Simulation summary

the wurtzite polymorph of Zn0.67Mg0.33O with S substituting for 4.17 of every 100 anions (0 GPa, Zn32Mg16O46S2 quasirandom supercell, single configuration) was studied in r²SCAN+rVV10 (remark: not checked against measurements), where its longitudinal sound speed along c at open circuit equals 6.79 km/s.